Sc4S4Se [P-1] was studied in r2SCAN, where its density of states within about 0.4 eV of the Fermi energy equals 0.427 states/eV per atom.

Within r2SCAN, a neutral Cd vacancy (next to 2 S, 1 Se and 1 Te) in Cd6S2Se3Te [P31m] (36-atom cell) (remark: doubtful: the moment doesn't fit the electron count, so bands are partly filled on this k-mesh) is found to have a total spin magnetic moment of the cell of 1.25 μB and a largest single-site spin moment (m_max) of 0.457 μB.

The (11-20) surface of CoPtNi3 [R3m] (3.9 Å film) was studied in HSEsol, where its net spin moment equals 1.1 μ_B/atom.

Within r2SCAN+rVV10, a bismuth-for-germanium substitution in rutile germania (1 in 8) (remark: doubtful) is found to have a total spin magnetic moment of the cell of 0.249 μB and a largest single-site spin moment (m_max) of 0.061 μB.

Within HSE06, the (100) surface of Mn3Ga2Al2 [C2/m] (12.1 Å film) is found to have a net spin moment of 1.5 μ_B/atom.

Within PBEsol, Cd2Zn5HgS2Te6 [Amm2] is found to have a mean atomic volume of 28 Å³ per atom.

Within r2SCAN, In substituting for Pb (site 1 of 2) in LiScPb2O6 [R3] (7.14% In) is found to have a total spin magnetic moment of the cell of 1 μB and a largest single-site spin moment (m_max) of 0.161 μB.

TaMoAs2 [P-3m1] was studied in MACE-MPA-0 (machine-learned potential), where its E_f equals -0.3 eV per atom.

Within PBEsol, ZnHfN2(11-20) [P3m1] (4.8 Å film) is found to have a VBM depth below vacuum of 4.3 eV.

La5NS4(1 0 0) [R-3m] (13.6 Å film) was studied in HISS, where its density of states within about 0.2 eV of the Fermi energy equals 0.359 states/eV per atom.

Within r2SCAN+D3(BJ), Mg2VI6 [P-31m] is found to have an a-axis length of 7.141 Å and a lattice parameter c of 6.855 Å.

Within PBEsol+D3(BJ), rubidium hexaiodostannate [P21/c] is found to have a calculated band-gap energy of 0.7 eV.

IrCuS3 [C2/m] was studied in r2SCAN, where its mean bond length at the S site for 3-fold coordination equals 2.313 Å.

Within PBEsol+DMFT, Lu substituting for V in VPt3 [Pm-3m] (1 in 8) is found to have a largest paramagnetic-state d-shell local moment at long times of 1.372 μB and a maximum equal-time d-shell moment of 2.222 μB.

Within HSEsol, BaScAuTe3(1 1 0) [P21/m] (11.5 Å film) is found to have a calculated min. direct gap of 1.586 eV.

A magnesium-for-vanadium substitution in VNbO4 [Pbcn] (1 in 8) was studied in PBEsol, where its density of states within about 0.4 eV of the Fermi energy equals 0.344 states/eV per atom, its spin polarisation near the Fermi level equals 72.20 %, its total spin magnetic moment of the cell equals 12.98 μB and its largest single-site spin moment (m_max) equals 1.320 μB.

Within MACE-MPA-0 (machine-learned potential), CoNiCu2(11-20) [P3m1] (7.4 Å film) is found to have a surface energy σ of 2.0 J/m^2.

ordered Ta0.25Nb0.75C [Pm-3m] was studied in PET-OMAD-S (machine-learned potential), where its mean atomic volume equals 11 Å³ per atom.

Within LDA, a neutral nickel interstitial in NiSn2 [Fm-3m] (24-atom cell) is found to have a density of states within about 0.4 eV of the Fermi energy of 0.446 states/eV per atom.

Within PBEsol, a tin-for-aluminum substitution in ordered Ga0.8Al0.2As [I-4] (1 in 4) (remark: doubtful) is found to have a substitution energy of 1.2 eV.

ScFe4As2(1 0 0) [P42/mnm] (6.9 Å film) was studied in HSE06 (remark: doubtful), where its work function equals 4.6 eV.

A manganese-for-titanium substitution (site 2 of 2) in Ti2Ir3Rh3 [P-6m2] (1 in 6) was studied in PBEsol, where its substitution energy equals 2.0 eV.

Nb8ReN9 [Cm] (middle pair) was studied in PET-OMAD-S (machine-learned potential) (remark: doubtful: the cell, or its vacuum, may be too small for this result), where its E_int of the pair (< 0 for attraction) equals -0.054 eV.

Within PBEsol+D3, MgGa2Al2(1 0 0) [I4/mmm] (10.3 Å film) (remark: doubtful) is found to have a density of states within about 0.2 eV of the Fermi energy of 0.374 states/eV per atom.

Within PET-OMat-S (machine-learned potential), a neutral magnesium vacancy (site 2 of 2) in MgBeSe2 [Cm] (48-atom cell, from the pure elements) is found to have an energy of formation of 3.8 eV.

A manganese-for-gallium substitution in cubic gallium nitride (1 in 16) was studied in r2SCAN, where its substitution energy equals 1.5 eV.

A manganese-for-iron substitution in Sr3ZrFe2O9 [P-3m1] (1 in 6) was studied in r2SCAN+rVV10, where its density of states within about 0.4 eV of the Fermi energy equals 0.072 states/eV per atom, its spin polarisation near the Fermi level equals 65.01 %, its total spin magnetic moment of the cell equals 23 μB and its largest single-site spin moment (m_max) equals 3.580 μB.

Within PET-OMat-S (machine-learned potential), Co2Pd3Pt5Cu6 [P1] is found to have a Debye temperature ΘD from the average sound velocity of 268.9 K.

Within r2SCAN, a neutral S vacancy in NiCr2S4 [Fd-3m] (28-atom cell, from the pure elements) (remark: doubtful: it includes the strain energy of another functional's geometry) is found to have an energy of formation of 2.9 eV.

Within r2SCAN-L, a tin-for-indium substitution in Au3Ag7In2 [P2/m] (1 in 4) is found to have a density of states within about 0.4 eV of the Fermi energy of 0.316 states/eV per atom.

CdZn2STe2(11-20) [P3m1] (6.4 Å film) was studied in PBEsol, where its electron affinity equals 3.7 eV.

Within HISS, a neutral Sr vacancy in SrPd2InSi [P4/nmm] (30-atom cell) is found to have a density of states within about 0.4 eV of the Fermi energy of 0.401 states/eV per atom.